Computed values

* GaB5N6 [P-62m], -1.6% biaxial strain in the (11-20) plane: SCAN hole mass (harmonic mean over directions) 0.968 m_e
* GeSi5N8 [Pm], +1.6% biaxial strain in the (010) plane: DFT (LDA) (remark: doubtful) hole mass (harmonic mean over directions) 1.278 m_e